According to r2SCAN meta-GGA, SrPt3In2 (P6mm) has a net magnetic moment of 0.00 μB/atom.
According to r²SCAN, of the electrons alone, at long wavelengths, tetragonal AgI (P4/nmm) has a birefringence of 0.042 and a refractive index of 2.258. When AgI (iodyrite, P63mc) is measured, the size of the birefringence is 0.01 (single crystal, at 589 nm). When AgI (phase not stated) is measured, the refractive index is 2.2.
According to r2SCAN meta-GGA, WN2H (R3m) has a states at Fermi level of 0.42 per eV per atom.
According to r2SCAN meta-GGA, LuPtPb (F-43m) has a volume of 24.2 Å³/atom.
According to r²SCAN, at 0 K, by one route, MgCd7O8 (P3m1) has a spontaneous polarisation of 63.5 μC/cm².
At the r²SCAN+rVV10 level, CaAl2S4 (I-4) shows a net magnetic moment of 0.00 μB/atom.
According to r²SCAN+rVV10, Li3YBr6 (C2/m) has a density of 3.84 g/cm³, an energy above competing phases of 5 meV/atom and a cohesive energy of 3.70 eV/atom.
At the r²SCAN+rVV10 level, NaSrAlWO6 (F-43m) shows a formation energy of -2.88 eV/atom.
According to Boltzmann equation in PET-MAD, on a structure that the potential relaxed and DFT didn't, LuSeF (P4/nmm) (temperature: 300) has a mean lattice thermal conductivity at 300 K by the Boltzmann equation in a learned potential of 2.52 W/(m K), a lattice thermal conductivity in its best direction at 300 K by the Boltzmann equation in a learned potential of 3.26 W/(m K), a lattice thermal conductivity in its worst direction at 300 K by the Boltzmann equation in a learned potential of 1.04 W/(m K), a ratio of the best direction's lattice thermal conductivity to the worst's at 300 K by the Boltzmann equation in a learned potential of 3.12, a mean lattice thermal conductivity with one isotope of each element at 300 K by the Boltzmann equation in a learned potential of 2.54 W/(m K) and a mean width of the phonons, as a share of their frequency, at 300 K by the Boltzmann equation in a learned potential of 3.6 %.
According to r2SCAN meta-GGA, NaAuSi (Imm2) has an energy above competing phases of -24 meV/atom.
According to r2SCAN meta-GGA, LiSr2CuH6 (P4/mmm) has a formation energy of -0.49 eV/atom.
According to PBEsol, at 300 K with vibrations, PuCo6Ni6B6 (R-3m) has a volume at 300 K with vibrations by PBEsol of 9.74 Å³ per atom.